{"formula": "CHCHCH/Rh(211)", "xc": "RPBE//rev-vdW-DF2", "remark": "the same calculation in rev-vdW-DF2 missed its lab check", "formation energy referenced to gas-phase CH₄ and H₂ [eV]": 3.67}
{"formula": "In-Ga-Zn oxide (amorphous, 2:1:2 metal atomic ratio)", "case": "O atom (neighbours In at 2.08 Å (which has 5 O), In at 2.11 Å (5 O), In at 2.11 Å (6 O)), quenched sample no. 2, free of defects, convolved with a 1 eV broadening function, energies calibrated on the observed peak of ZnO", "xc": "r2SCAN with a full core hole", "remark": "not checked against measurements; a learned potential made the glass", "O K-edge σ_abs at peak 1 of 2 [Mb]": 1.04, "X-ray absorption cross-section σ at the 2nd of 2 O K-edge peaks [Mb]": 0.73}
{"formula": "fragmentation of surface-bound SiCl₃CH₃ into surface-bound CH₃ and SiCl₃ on the Si-terminated (021) plane of C49-type TiSi₂ (a shortest, b longest)", "xc": "harmonic transition-state theory on optB88-vdW//rev-vdW-DF2", "remark": "the same calculation in rev-vdW-DF2 missed its lab check on barriers", "log10 of the forward rate constant in s⁻¹ at 200 °C": -6.8, "log10 of the forward rate constant in s⁻¹ at 300 °C": -3.5, "log10 of the forward rate constant in s⁻¹ at 400 °C": -1.2, "log10(k_rev/s⁻¹) at 300 °C, per site at unit coverages": -8.6, "common logarithm of the reaction probability per molecule striking the surface from the gas at 300 °C": -15.6}
{"formula": "hydroxyl-covered (0001) face of alpha-Al₂O₃ with 15.3 bridged OH groups/nm²", "case": "band of the antisymmetric C-H stretch of CH3 bonded to O (one mode per cell) at the reacting site after the step O-H* + Hf(MeCp)2Me(OMe) → O-Hf(MeCp)2(OMe)* + CH4, 1.4 nm² surface cell", "xc": "PBEsol", "remark": "not checked against measurements; the product may have lower forms; rough, from few k-points", "absolute IR intensity A per cell (E ∥ surface, both directions summed) [km/mol]": 31}
{"formula": "gas-phase reaction InMe2(hfac) → InMe2 + hfac", "case": "hfac: hexafluoroacetylacetonato", "xc": "a collision-limit estimate on ωB97M(2)//PBE0-D3(BJ)", "remark": "not checked against measurements", "log10 of an upper bound on the high-pressure rate constant in s⁻¹ at 200 °C": -27.7, "log10 of an upper bound on the high-pressure rate constant in s⁻¹ at 300 °C": -19.3, "log10 of an upper bound on the high-pressure rate constant in s⁻¹ at 400 °C": -13.4}
{"formula": "Mo(NH₂)Cl₄(ads) on β-Mo₂N(001) (Mo/N-term.)", "xc": "rev-vdW-DF2", "remark": "this method missed its lab check", "formation energy taking Mo(s), HCl(g), NH₃(g) and H₂(g) as the reference states [eV]": -7.21}
{"formula": "amorphous SiO2 with 4.1 OH per nm²", "case": "reaction [C4H10O2Si]H* + MoCl5 → [C4H10O2Si]MoCl4* + HCl at a full inhibitor layer of butyltrihydroxysilane (bound by Si(nBu)(OH)3 + H* → SiC4H11O2* + H2O; 2.8 per nm²), 1.45 nm² cell, gas at 10 Pa", "xc": "transition-state theory on r2SCAN+rVV10", "remark": "not checked against measurements; one patch of a glass that a learned potential made; the separated products may be too high; the slab has a lower form; with estimated vibrations", "Ea for desorption of the gaseous product (Arrhenius, 400 °C) [eV]": 0.22, "log10(A_des / s⁻¹) for the gaseous product at 400 °C": 14.3, "log10 k in s⁻¹ for the product desorption step at 400 °C": 12.7}
{"formula": "Si substituting for Co at the Σ5 (310)[001] symmetric tilt grain boundary in fluorite CoSi2", "case": "one antisite atom per 0.89 nm²", "xc": "RPBE", "remark": "not checked against measurements", "lowest segregation energy, referenced to a substitutional site in bulk CoSi₂ (negative values favour segregation) [eV]": -1.03}
{"formula": "diamond-cubic Ge", "sg": "No. 227", "case": "substitutional Ta dopant (Ta_Ge), defect density 1e20 cm-3, -1 charge state, 2 unpaired spins, electron-phonon scattering not included", "xc": "HSE06 (partly with r2SCAN force constants) + T-matrix and Boltzmann transport", "remark": "the same calculation in r2SCAN missed its lab check on dopants that give free carriers; leaves out scattering by the defect's spin or reorientation; from a small supercell, whose images affect the defect strongly", "average phonon-defect scattering rate at 0.5 THz due to the mass difference only [ns⁻¹]": 0.025, "average phonon-defect scattering rate at 1 THz due to the mass difference only [ns⁻¹]": 0.56, "average phonon-defect scattering rate at 1.5 THz due to the mass difference only [ns⁻¹]": 6.8, "average phonon-defect scattering rate at 2 THz due to the mass difference only [ns⁻¹]": 57, "average phonon-defect scattering rate at 3 THz due to the mass difference only [ns⁻¹]": 21, "average phonon-defect scattering rate at 4 THz due to the mass difference only [ns⁻¹]": 9.0}
{"formula": "the product complex of the gas-phase reaction Si(CH3)2(N(CH3)2)2 + Si(NH2)4 → Si(CH3)2(NH2)(N(CH3)2) + Si(NH2)3(N(CH3)2)", "case": "singlet; second reactant: a molecular model of an amino group; surface modeled: silicon nitride", "xc": "ωB97X-D3(BJ)", "ΔS(298 K, 1 bar) relative to separated reactants [J/(mol K)]": -165.5, "total Hirshfeld charge of the reactant 1 fragment [e]": 0.03}
{"formula": "rocksalt-structured ZnO with substitutional Mg at a cation fraction of 75%", "case": "fully relaxed Mg₃₆Zn₁₂O₄₈ supercell, one special quasi-random structure", "xc": "r2SCAN", "remark": "the same calculation in r2SCAN+rVV10 missed its lab check", "E − Ewz [meV per formula unit]": -116.1}
{"formula": "Ga–Xe pair (neutral atoms, isolated)", "case": "lowest-energy state found, with respect to the isolated atoms", "xc": "scalar-relativistic MP2", "remark": "not checked against measurements", "interaction energy ΔE_int at 2.2 Å [eV]": 2.645, "interaction energy ΔE_int at 2.4 Å [eV]": 1.356, "interaction energy ΔE_int at 2.6 Å [eV]": 0.668, "interaction energy ΔE_int at 2.8 Å [eV]": 0.300, "interaction energy ΔE_int at 3 Å [eV]": 0.108, "interaction energy ΔE_int at 3.25 Å [eV]": -0.003}